DFT results

DFT (r2SCAN) gives Cu₂O₃ (No. 43) a volume of 9.8 Å³ per atom.

DFT (r2SCAN) predicts that TlTiB2O5F (Cc) has a calculated band gap of 2.85 eV.